Computed values

* NbSiB (Cmcm): PBEsol resistivity at 300 K 9 μΩ cm
* Tm-Ru-Ir compound Tm₂RuIr₃ (P6₃/mmc): r2SCAN resistivity at 300 K 44 μΩ cm
* Mg₃Zr₉C₂N₁₀ (P3̄m1): r2SCAN resistivity at 300 K 19 μΩ cm